{"compound": "ZrS2", "space_group": "R-3m", "system": "sheet, 2 layers", "method": "r2SCAN+D3(BJ)", "CBM depth below vacuum [eV]": 5.37}
{"compound": "Sc5S2 (scandium sulfide)", "space_group": "C2/c", "system": "(001) surface, 6.2 Å film", "method": "HSE12s", "computed E_gap [eV]": 0.00}
{"compound": "intermetallic MnFe2Co4Pd2", "space_group": "P3m1", "method": "r2SCAN", "remark": "doubtful: it includes the strain energy of another functional's geometry", "formation enthalpy [eV per atom]": 0.09}
{"compound": "BaCuBiTe3 (barium copper bismuth telluride)", "space_group": "P2_1/m", "method": "PBEsol", "frequency of the lowest Γ-point optical mode (negative values denote imaginary frequencies) [1/cm]": 27.34}
{"compound": "Ti2GaC MAX phase", "space_group": "P63/mmc", "system": "Ru substituting for Ti, 1 in 16", "method": "PBEsol+DMFT", "long-time d-shell moment in the paramagnet (maximum over sites) [Bohr magnetons]": 0.136, "largest equal-time local magnetic moment of any d shell [Bohr magnetons]": 1.554}
{"compound": "LaCuO3 (lanthanum copper oxide)", "space_group": "P2_1/c", "system": "(100) surface, 12.8 Å film", "method": "HSE06", "γ_surf [J/m2]": 0.69}
{"compound": "Ga5Al2As5Sb2", "space_group": "Cm", "system": "neutral As vacancy (site 4 of 5), 42-atom cell, from the pure elements", "method": "r2SCAN", "remark": "doubtful", "E_f [eV]": 3.52}
{"compound": "AgAlS2", "space_group": "Pna21", "system": "(010) surface, 3.9 Å film", "method": "HISS", "computed direct band gap [eV]": 4.429, "measured": "bulk AgAlS2 (chalcopyrite, I-42d): band gap = 3.13 eV"}
{"compound": "intermetallic MnFeAl2", "system": "(110) surface slab, about 8 Å thick, with Ru for the outermost Fe", "method": "PBEsol", "net magnetization [Bohr magnetons per atom]": 0.86}
{"compound": "AuAg5Te8 (gold silver telluride)", "space_group": "I-4", "system": "Au_Ag^× center (next to 4 Te), 28-atom cell", "method": "PBEsol", "average nearest-neighbor outward relaxation at the defect site [Å]": -0.054, "maximum host-atom displacement [Å]": 0.062}
{"compound": "Sc2InAl3N6 (scandium indium aluminum nitride)", "space_group": "P-3m1", "system": "In_Sc^× center, 48-atom cell", "method": "HSE06", "computed maximum gap around the Fermi energy [eV]": 2.621, "computed E_gap (HOMO-LUMO) [eV]": 2.621}
{"compound": "In4AlP3As2", "space_group": "Cm", "system": "Ge_As center, 1 in 6", "method": "r2SCAN+SOC", "remark": "doubtful", "substitution energy [eV]": 1.71}
{"compound": "Zr3TaS8", "space_group": "R-3m", "system": "neutral C interstitial, 24-atom cell", "method": "optB88-vdW", "density of states N(E) averaged over approximately EF ± 0.4 eV [states/eV per atom]": 0.280}
{"compound": "Al4PAsSb2", "space_group": "Amm2", "method": "r2SCAN", "lattice constant a [Å]": 4.153, "b-axis lattice constant [Å]": 8.301, "c [Å]": 11.77}
{"compound": "(11-20) YSeF surface", "space_group": "P6_3/mmc", "system": "3.9 Å film", "method": "PET-MAD-S 1.6 (machine-learned potential)", "γ_surf [J/m2]": 0.38}
{"compound": "SrH4N2", "space_group": "I41/amd", "system": "(110) surface, 5.8 Å film", "method": "PBEsol", "CBM depth below vacuum [eV]": 1.82}
{"compound": "Sr2SnO4 (strontium tin oxide)", "space_group": "P4_2/ncm", "system": "Cr_Sn center, 1 in 4", "method": "PBEsol+U", "net spin magnetisation per cell [Bohr magnetons]": 2, "largest on-site spin moment [Bohr magnetons]": 1.979}
{"compound": "intermetallic SrGa2Al6", "space_group": "P4/mmm", "system": "Ni_Al center (site 2 of 3), 1 in 24", "method": "r2SCAN", "lattice constant a [Å]": 4.113, "c [Å]": 9.806, "mean dopant-site bond length (CN = 12) [Å]": 2.804, "ΔV/V (per-atom volumes) [%]": -1.401}
{"compound": "K4Au2PBi", "space_group": "Amm2", "method": "r2SCAN0", "computed E_gap [eV]": 2.32}
{"compound": "intermetallic Sr2Pd", "space_group": "I4/mcm", "method": "LDA", "remark": "doubtful: it includes the strain energy of another functional's geometry", "formation enthalpy [eV per atom]": -0.37}
{"compound": "intermetallic Nb12MoAl3", "space_group": "Pmmm", "method": "HSE06", "density of states N(E) averaged over approximately EF ± 0.4 eV [states/eV per atom]": 0.779}
{"compound": "Ta2B (tantalum boride)", "space_group": "I4/mcm", "method": "LDA", "density of states N(E) averaged over approximately EF ± 0.4 eV [states/eV per atom]": 0.449}
{"compound": "intermetallic Y3IrAg2", "space_group": "P-3m1", "method": "PET-OMat-S (machine-learned potential)", "remark": "without LO-TO splitting", "highest phonon wavenumber at q = 0 (without LO–TO splitting) [1/cm]": 164}
{"compound": "Li2ZrF6", "space_group": "P-31m", "system": "(10-10) surface, 12.9 Å film", "method": "r2SCAN", "ionization energy [eV]": 9.27}
{"compound": "GaAl5", "space_group": "P-3m1", "system": "Pb substituting for Ga, 1 in 4", "method": "vdW-DF-cx", "density of states N(E) averaged over approximately EF ± 0.4 eV [states/eV per atom]": 0.418}
{"compound": "intermetallic Mn2Fe4Ni", "space_group": "R-3m", "method": "PBEsol", "B0 [GPa]": 302}
{"compound": "intermetallic MgZrZn2", "space_group": "Fm-3m", "method": "r2SCAN", "lattice constant a [Å]": 6.536, "mass per unit volume [g/cm^3]": 5.859, "mean nearest-neighbour distance [Å]": 2.830, "minimum atomic pair distance r_min [Å]": 2.830}
{"compound": "MnFe5Ni6", "space_group": "C2/m", "system": "(100) surface, 6.1 Å film", "method": "PBEsol+DMFT", "computed E_gap [eV]": 0.00}
{"compound": "Ag2SnSbTe4", "space_group": "P2/m", "method": "r2SCAN", "lattice constant a [Å]": 7.406, "b-axis lattice constant [Å]": 4.305, "c [Å]": 7.470}
{"compound": "(110) intermetallic MoPt3 surface", "space_group": "Pmmm", "system": "4.5 Å film", "method": "HSE06", "workfunction [eV]": 5.39}
{"compound": "intermetallic TaNb2Co9", "system": "(0001) surface slab, about 12 Å thick (on the ordered crystal's own axes), with Ir for the outermost Co", "method": "HSE06", "workfunction [eV]": 5.41}
{"compound": "(10-10) intermetallic ThPtIn surface", "space_group": "P-62m", "system": "6.5 Å film", "method": "PET-OMat-S (machine-learned potential)", "γ_surf [J/m2]": 1.23}